{"formula": "a-In–Ga–Zn–O with cation ratio In:Ga:Zn = 3:1:1", "case": "In atom (neighbours O at 2.08, 2.12, 2.14, 2.15 and 2.22 Å; nearest metal Zn at 3.27 Å; 2.44 Å from the defect) at an O vacancy (charge +2; the missing O was bonded to 3 In; nearest metals In at 2.4 Å, In at 2.5 Å, In at 3.0 Å, Zn at 3.1 Å and In at 3.2 Å)", "xc": "DFT-r2SCAN", "remark": "not checked against measurements; a learned potential made the glass; without the cell's charged background, about 0.2 eV higher per unit of positive charge; with the core hole its sign may differ", "initial-state In 1s binding-energy shift (relative to its element's mean in the defect-free film) [eV]": 0.39, "initial-state In 1s binding-energy shift (relative to the same atom without the defect) [eV]": 0.55}
{"formula": "amorphous InZnO_x (In/Zn = 1/2)", "case": "In atom (bonded to 6 O; to 5 O without the defect; 3.42 Å from the defect) at an O vacancy (charge +2; the missing O was bonded to 1 In and 3 Zn; nearest metals Zn at 2.3 Å, In at 2.4 Å, Zn at 2.8 Å, Zn at 2.9 Å and Zn at 3.0 Å)", "xc": "DFT-r2SCAN", "remark": "not checked against measurements; a learned potential made the glass; without the cell's charged background, about 0.2 eV higher per unit of positive charge; with the core hole its sign may differ", "initial-state In 1s binding-energy shift (relative to its element's mean in the defect-free film) [eV]": -0.08, "initial-state In 1s binding-energy shift (relative to the same atom without the defect) [eV]": -0.01}
{"formula": "a-In–Ga–Zn–O with cation ratio In:Ga:Zn = 1:1:2", "case": "In atom (bonded to 5 O; to 6 O without the defect; 2.27 Å from the defect) at an O vacancy (charge +2; the missing O was bonded to 2 In, 1 Ga and 1 Zn; nearest metals In at 2.3 Å, Zn at 2.5 Å, Ga at 2.8 Å, In at 2.8 Å and Ga at 3.0 Å)", "xc": "DFT-r2SCAN", "remark": "not checked against measurements; a learned potential made the glass; without the cell's charged background, about 0.2 eV higher per unit of positive charge; with the core hole its sign may differ", "initial-state In 1s binding-energy shift (relative to its element's mean in the defect-free film) [eV]": 0.55, "initial-state In 1s binding-energy shift (relative to the same atom without the defect) [eV]": 0.67}
{"formula": "a-In–Ga–Zn–O with cation ratio In:Ga:Zn = 5:1:6", "case": "In atom (bonded to 6 O; 3.74 Å from the defect) at an O vacancy (charge +2; the missing O was bonded to 1 In and 3 Zn; nearest metals Zn at 2.2 Å, In at 2.3 Å, Zn at 2.3 Å, Zn at 2.9 Å and Zn at 3.7 Å)", "xc": "DFT-r2SCAN", "remark": "not checked against measurements; a learned potential made the glass; includes a lasting rearrangement of the glass; without the cell's charged background, about 0.2 eV higher per unit of positive charge; with the core hole its sign may differ", "initial-state In 1s binding-energy shift (relative to its element's mean in the defect-free film) [eV]": 0.31, "initial-state In 1s binding-energy shift (relative to the same atom without the defect) [eV]": 0.15}
{"formula": "low-density amorphous InGaZnO₄ (5.53 g/cm³)", "case": "In atom (bonded to 5 O; 3.73 Å from the defect) at an O vacancy holding one H (charge -1; as H on metal; the missing O was bonded to 3 In and 1 Zn; nearest metals Zn at 2.1 Å, In at 2.3 Å, In at 2.5 Å, In at 2.5 Å and In at 2.8 Å)", "xc": "DFT-r2SCAN", "remark": "not checked against measurements; a learned potential made the glass; it may ionize in a larger cell; metals trap two of the electrons, and in HSE06 such forms are almost never as stable as charge +1; without the cell's charged background, about 0.2 eV higher per unit of positive charge; with the core hole its sign may differ", "initial-state In 1s binding-energy shift (relative to its element's mean in the defect-free film) [eV]": -0.03, "initial-state In 1s binding-energy shift (relative to the same atom without the defect) [eV]": -0.16}
{"formula": "amorphous In-Zn oxide (In:Zn = 5:1)", "case": "In atom (bonded to 6 O; 2.83 Å from the defect) at two interstitial H from a split H2 (charge 0; as one H on metal and a hydroxyl; the metals nearest to either H are In at 1.8 Å, Zn at 2.3 Å, In at 2.6 Å, In at 2.8 Å and In at 3.2 Å)", "xc": "DFT-r2SCAN", "remark": "not checked against measurements; a learned potential made the glass; with the core hole its sign may differ", "initial-state In 1s binding-energy shift (relative to its element's mean in the defect-free film) [eV]": 0.00, "initial-state In 1s binding-energy shift (relative to the same atom without the defect) [eV]": 0.18}
{"formula": "a-In–Ga–Zn–O with cation ratio In:Ga:Zn = 2:1:2", "case": "In atom (bonded to 5 O; 2.97 Å from the defect) at an O vacancy holding one H (charge +1; as H on metal; the missing O was bonded to 1 In, 1 Ga and 1 Zn; nearest metals Ga at 1.9 Å, Zn at 2.2 Å, Zn at 2.7 Å, In at 3.0 Å and Ga at 3.7 Å)", "xc": "DFT-r2SCAN", "remark": "not checked against measurements; a learned potential made the glass; without the cell's charged background, about 0.2 eV higher per unit of positive charge; with the core hole its sign may differ", "initial-state In 1s binding-energy shift (relative to its element's mean in the defect-free film) [eV]": 0.48, "initial-state In 1s binding-energy shift (relative to the same atom without the defect) [eV]": 0.03}
{"formula": "a-In–Ga–Zn–O with cation ratio In:Ga:Zn = 1:3:2", "case": "In atom (bonded to 5 O; 3.11 Å from the defect) at interstitial H (charge +1; as a hydroxyl; nearest metals Zn at 2.3 Å, In at 2.6 Å, Ga at 2.8 Å, Zn at 2.9 Å and Ga at 2.9 Å)", "xc": "DFT-r2SCAN", "remark": "not checked against measurements; a learned potential made the glass; includes a lasting rearrangement of the glass; without the cell's charged background, about 0.2 eV higher per unit of positive charge; with the core hole its sign may differ", "initial-state In 1s binding-energy shift (relative to its element's mean in the defect-free film) [eV]": 0.24, "initial-state In 1s binding-energy shift (relative to the same atom without the defect) [eV]": -0.01}
{"formula": "amorphous InZnO_x (In/Zn = 1/1)", "case": "In atom (bonded to 6 O; 3.56 Å from the defect) at an O vacancy holding two H (charge +2; as one H on metal and a hydroxyl; the missing O was bonded to 2 In and 2 Zn; nearest metals Zn at 1.9 Å, In at 2.1 Å, Zn at 2.6 Å, In at 3.0 Å and In at 3.6 Å)", "xc": "DFT-r2SCAN", "remark": "not checked against measurements; a learned potential made the glass; without the cell's charged background, about 0.2 eV higher per unit of positive charge; with the core hole its sign may differ", "initial-state In 1s binding-energy shift (relative to its element's mean in the defect-free film) [eV]": 0.00, "initial-state In 1s binding-energy shift (relative to the same atom without the defect) [eV]": 0.01}
{"formula": "a-In–Ga–Zn–O with cation ratio In:Ga:Zn = 2:1:3", "case": "In atom (neighbours O at 2.14, 2.17, 2.20, 2.23, 2.23 and 2.26 Å; nearest metal Zn at 2.98 Å), quenched, defect-free, sample ID 3", "xc": "DFT-r2SCAN", "remark": "not checked against measurements; a learned potential made the glass", "initial-state In 1s binding-energy shift (relative to its element's mean in the defect-free film) [eV]": -0.03}
{"formula": "amorphous In-Zn oxide (In:Zn = 1:3)", "case": "In atom (bonded to 6 O; 2.78 Å from the defect) at an O vacancy holding one H (charge -1; as H on metal; the missing O was bonded to 1 In and 3 Zn; nearest metals In at 1.5 Å, Zn at 1.8 Å, Zn at 1.9 Å, Zn at 2.2 Å and In at 3.3 Å)", "xc": "DFT-r2SCAN", "remark": "not checked against measurements; a learned potential made the glass; it may ionize in a larger cell; metals trap two of the electrons, and in HSE06 such forms are almost never as stable as charge +1; without the cell's charged background, about 0.2 eV higher per unit of positive charge; with the core hole its sign may differ", "initial-state In 1s binding-energy shift (relative to its element's mean in the defect-free film) [eV]": 0.02, "initial-state In 1s binding-energy shift (relative to the same atom without the defect) [eV]": 0.15}
{"formula": "amorphous InGaO_x (In/Ga = 3/1)", "case": "In atom (bonded to 5 O; to 6 O without the defect; 3.36 Å from the defect) at an O vacancy holding two H (charge 0; as two H on metals; the missing O was bonded to 2 In and 2 Ga; nearest metals Ga at 1.8 Å, In at 2.3 Å, Ga at 2.5 Å, In at 2.6 Å and Ga at 3.5 Å)", "xc": "DFT-r2SCAN", "remark": "not checked against measurements; a learned potential made the glass; with the core hole its sign may differ", "initial-state In 1s binding-energy shift (relative to its element's mean in the defect-free film) [eV]": 0.40, "initial-state In 1s binding-energy shift (relative to the same atom without the defect) [eV]": 0.25}